Computed values

Task: estimate the HSE06 on r²SCAN geometries result for a Zn atom (bonded to 4 O at 1.89 to 2.10 Å) in underdense amorphous InGaZnO₄ of density 4.75 g/cm³ (no defects, quench #5) (remark: such values missed their lab check; a learned potential made the glass).
Answer: ⁶⁷Zn C_Q -27.5 MHz